When a P-on-N substitution (next to 3 Hf and 3 V) in HfV3Ga2N2 (space group P3m1) (1 in 8) is calculated with PBEsol, the near-Fermi-level density of states (DOS, window half-width ≈ 0.4 eV) is 0.660 states/eV per atom.
When the neutral Se vacancy (site 2 of 3) in WSe6ICl6 (space group P-1) (28-atom cell, from the pure elements) is calculated with rVV10, the formation energy E_f is 0.40 eV.
We ran r²SCAN on HfTi4C2N3 (space group I4mm) and found that its near-Fermi-level density of states (DOS, window half-width ≈ 0.4 eV) is 0.311 states/eV per atom.
We ran PBEsol on a W-on-Nb substitution (site 1 of 5) in Nb14MoRh (space group P4/mmm) (1 in 28) and found that its substitutional energy is -0.05 eV.
We ran r²SCAN on the (100) facet of Ba6Au2Al (space group Fmmm) (5.7 Å film) and found that its work function φ is 2.35 eV.
When the neutral O vacancy (site 2 of 4) in SrSnO3 (space group C2221) (40-atom cell) is calculated with DD-PBE0, the computed widest gap in the density of states around E_F is 2.342 eV and the computed energy gap between occupied and unoccupied states is 2.342 eV. In the lab, undoped SrSnO3 (perovskite, Pnma) shows an optical gap of 4.06 eV.
We ran r²SCAN on the (001) facet of MgS2 (space group Pa-3) (12.1 Å film) and found that its computed E_g is 2.81 eV.
When the neutral O vacancy (site 1 of 4) in Cd3Sn3WO12 (space group R3) (38-atom cell, from the pure elements) is calculated with r²SCAN, the formation energy E_f is 2.91 eV.
We ran BEEF-vdW on the (100) surface of BaAl2S4 (space group I422) (11.5 Å film) (remark: doubtful: it includes the strain energy of another functional's geometry) and found that its surface energy per unit area is 0.29 J m⁻².
When the (001) facet of MgInBr3 (space group Pnma) (22.7 Å film) is calculated with HSE06@PBE, the ionization potential (IP) is 6.15 eV.
We ran HSE06 on a neutral Al-on-As antisite defect in Ga3AlAs2Sb2 (space group Cmm2) (32-atom cell) (remark: doubtful) and found that its net magnetic moment of the simulation cell (spin only) is 0.250 μB and its largest local magnetic moment (spin contribution) is 0.033 μB.
When La3AuS6 (space group P-1) is calculated with r2SCAN+SOC, the conduction-band effective mass is 1.18 m_0.
When NbMoSe3Te (space group Pmn21) is calculated with r2SCAN+rVV10, the near-Fermi-level density of states (DOS, window half-width ≈ 0.4 eV) is 0.613 states/eV per atom.
When the (100) facet of LaRhPdGa2 (space group P4/nmm) (6.5 Å film) is calculated with HSE06 (remark: doubtful: it includes the strain energy of another functional's geometry), the surface energy per unit area is 1.28 J m⁻².
We ran r²SCAN on La2GaAl5 (space group Amm2) and found that its near-Fermi-level density of states (DOS, window half-width ≈ 0.4 eV) is 0.309 states/eV per atom.
We ran r2SCAN+D3(BJ)-ATM on VNbO4 (space group I41/a) and found that its enthalpy of formation is -2.75 eV atom⁻¹.
We ran r²SCAN on an Al-on-Zn substitution (site 1 of 3) in RhPd4Zn5 (space group P4/mmm) (1 in 20) and found that its substitutional energy is -0.63 eV.
When Ni4Cu3Zn (space group I4/mmm) is calculated with r2SCAN+rVV10, the enthalpy of formation is 0.00 eV atom⁻¹.
When Ca4PS2Cl (space group I4/mmm) is calculated with SevenNet-0 (machine-learned potential), the enthalpy of formation is -1.90 eV atom⁻¹.
We ran TASK on neutral interstitial Ga in Ga8Al3 (space group C2/m) (44-atom cell) and found that its near-Fermi-level density of states (DOS, window half-width ≈ 0.4 eV) is 0.337 states/eV per atom.
When a neutral O vacancy (next to 1 Ir and 5 Li) in Li3IrO4 (space group P-1) (32-atom cell) is calculated with PBEsol, the net magnetic moment of the simulation cell (spin only) is 0.089 μB and the largest local magnetic moment (spin contribution) is 0.732 μB.
When a two-dimensional structure of ZnPS3 is calculated with LDA, the ionization potential (IP) is 6.53 eV.
When a Si-on-Mg substitution in MgVO3 (space group Cmcm) (1 in 6) is calculated with HSE06 (remark: doubtful), the computed widest gap in the density of states around E_F is 1.192 eV.
We ran r²SCAN on a neutral Rh-on-Ir antisite defect in IrRh2Ni5 (space group I4/mmm) (32-atom cell, from the pure elements) and found that its formation energy E_f is 0.00 eV.
We ran PBEsol on the (11-20) facet of HfTaNb (space group P3m1) (9.4 Å film) and found that its work function φ is 4.64 eV.
When Cs4Mg2Pb2AsP3 (space group Fmm2) is calculated with r²SCAN, the mean nearest-neighbour (NN) distance of arsenic for a coordination number of 4 is 2.922 Å.
When a neutral Ba-on-Ga antisite defect (site 2 of 5) in ordered BaIn0.5Ga3.5 (space group P-4m2) (30-atom cell) is calculated with r²SCAN, the near-Fermi-level density of states (DOS, window half-width ≈ 0.4 eV) is 0.273 states/eV per atom.
When Hf2IrAl3 (space group P63/mmc) is calculated with PBEsol, the enthalpy of formation is -0.70 eV atom⁻¹.
We ran r2SCAN+D3(BJ) on a two-dimensional structure of ScSeCl (space group Pmmn) (2 layers) and found that its conduction-band effective mass is 3.42 m_0.
We ran PBEsol on the (010) surface of CaLa2HfO6 (space group P21/c) (9.0 Å film) and found that its ionization potential (IP) is 5.35 eV.
When the (110) facet of Ru2Co2CuAl5 (space group P4/mmm) (4.2 Å film) is calculated with PBEsol+DMFT, the computed E_g is 0.00 eV.
We ran r²SCAN on the (11-20) facet of La2Pt3NiIn2 (space group P3m1) (4.6 Å film) and found that its surface energy per unit area is 1.00 J m⁻².